Simulation summary

CoCuGa3 (P3m1) was studied in PET-OMat-S (machine-learned potential), where its shear modulus (Hill average) equals 58.98 GPa, its Young's modulus (Hill average) equals 150.2 GPa, its elastic constant C11 equals 183.2 GPa, its elastic constant C12 equals 79.75 GPa, its elastic constant C13 equals 56.15 GPa and its elastic constant C33 equals 247.3 GPa.
Within SevenNet-0 (machine-learned potential), Hf2SiN4 (Cc) is found to have a shear modulus (Hill average) of 78.48 GPa, a Young's modulus (Hill average) of 203.9 GPa, a Poisson's ratio (Hill average) of 0.299, a longitudinal speed of sound in a polycrystal of 5.557 km/s, a transverse speed of sound in a polycrystal of 2.976 km/s and an elastic Debye temperature of 434.6 K.